Calculated properties

Q: What does r2SCAN+rVV10 give for a cluster of 6 Mn atoms on a WS$_{2}$ monolayer (putative global minimum, unreacted with the surface) (remark: this method missed its lab check; rests on an intact structure that is metastable against reacting with the surface)?
A: The energy to split into adsorbed clusters of 4 and 2 atoms is 2.23 eV.